Within DFT (PBEsol), In₂GaAs₃ (112̄0) (space group #156) (6.3 Å slab) is found to have an electron affinity of 4.65 eV.
The (010) surface of CuBiTeSe (space group Pmc21) (4.4 Å film) was studied in PW91, where its electron affinity equals 3.83 eV.
Be₂YN₂Br (112̄0) (space group #187) (4.7 Å slab) was studied in DFT (PBE) (remark: doubtful: the cells may differ in a second way, such as a distortion that only some of them made, so their differences needn't come from the stated change), where its electron affinity equals 2.86 eV.
Within DFT (PBE), titanium dioxide-B (100) (17.6 Å slab) is found to have an electron affinity of 4.71 eV. Experimentally, TiO2 (rutile, P42/mnm) has an electron affinity of 4 eV.
The (110) surface of chalcopyrite CuInSe2 (space group I-42d) (8.3 Å film) was studied in PBE+D3(BJ), where its electron affinity equals 4.22 eV. In the lab, CuInSe2 (chalcopyrite, I-42d) shows an electron affinity of 4.58 eV (300 K).
The (100) surface of Ge3Si (space group C2/m) (13.0 Å film, hydrogen-capped) was studied in DFT (PBEsol), where its electron affinity equals 3.81 eV.
Within HSE06@PBE, Al₅PAs₄ (100) (space group #82) (8.9 Å slab) is found to have an electron affinity of 4.49 eV.
Within DFT (PBE), the (010) surface of InGaAlAs3 (space group Imm2) (4.1 Å film) is found to have an electron affinity of 3.67 eV.
Within PBE+D3, a (101̄0) slab of Li₃LaBi₂ (ca. 12 Å thick) is found to have an electron affinity of 3.65 eV.
Within r2SCAN meta-GGA, the (11-20) surface of Li2NbBiO6 (space group R-3) (10.4 Å film) is found to have an electron affinity of 6.02 eV.
Within DFT (PBE), RbNaLi₂O₂ (100) (space group #31) (6.9 Å slab) is found to have an electron affinity of 1.48 eV.
Within DFT (PBEsol), a 2D slab of germanium selenide is found to have an electron affinity of 3.51 eV.
A sheet of CdI2-type MgBr2 (space group P-3m1) (4 layers) was studied in PBE+D3, where its electron affinity equals 2.48 eV.
Within PBEsol+D3, α-lanthanum sulfide (010) (8.2 Å slab) is found to have an electron affinity of 3.17 eV.
Cd₂AsBr (112̄0) (space group #156) (6.7 Å slab) was studied in PBEsol+D3(BJ), where its electron affinity equals 4.19 eV.
α-quartz silica (0001) (9.2 Å slab) was studied in DFT (PBEsol), where its electron affinity equals 4.78 eV. As measured, SiO2 (amorphous) has an electron affinity of 0.9 eV (300 K, approximate).
Within DFT (PBEsol), the (100) surface of Ag2AlGaAs2I2 (space group C2) (15.3 Å film) is found to have an electron affinity of 4.31 eV.
Within revPBE+D3(BJ), wurtzite cadmium telluride (112̄0) (space group #186) (7.0 Å slab) is found to have an electron affinity of 3.11 eV. When CdTe (cubic, F-43m) is measured, the electron affinity is 4.28 eV.
GaAlO₃ (0001) (space group #148) (17.9 Å slab) was studied in DFT (PBE), where its electron affinity equals 2.91 eV.
Within DFT (PBEsol), the (11-20) surface of InGaZnO4 (space group R3m) (6.6 Å film) is found to have an electron affinity of 4.69 eV.
Al₅PAs₃Sb (112̄0) (space group #160) (6.1 Å slab) was studied in HSE06 hybrid DFT, where its electron affinity equals 4.81 eV.
SiGe₅ (100) (space group #119) (4.0 Å film with H-terminated surfaces) was studied in DFT-LDA, where its electron affinity equals 2.53 eV.
Pb₂SSe (112̄0) (space group #160) (8.4 Å slab) was studied in HSE06@PBE, where its electron affinity equals 3.28 eV.
Within DFT-LDA, GeSiO₄ (100) (space group #65) (12.1 Å slab) is found to have an electron affinity of 5.80 eV.
CuPt-ordered InAlP₂ (112̄0) (6.0 Å slab) was studied in DFT (PBE), where its electron affinity equals 5.00 eV.
Within r²SCAN+D4, the (11-20) surface of Ga3AsSb2 (space group P3m1) (6.4 Å film) is found to have an electron affinity of 4.55 eV.
The (110) surface of Sn2S3Te (space group Imm2) (16.3 Å film) was studied in DFT (PBE), where its electron affinity equals 5.43 eV.
A sheet of InGaSe2 (space group P63mc) (2 layers) was studied in PBE+D3(BJ) (remark: doubtful), where its electron affinity equals 4.34 eV.
Within r²SCAN+rVV10, AlNO₄ (100) (space group #82) (6.9 Å slab) is found to have an electron affinity of 4.58 eV.
hafnium titanate (100) (space group #5) (4.8 Å slab) was studied in DFT (PBEsol), where its electron affinity equals 4.10 eV.
A 2D slab of ScVAs₂Br₂ (space group #6) (2 ML) was studied in PBE+D3(BJ) (remark: doubtful), where its electron affinity equals 4.42 eV.
α-germanium (111) (13.1 Å film with H-terminated surfaces) was studied in DFT (PBEsol), where its electron affinity equals 4.06 eV.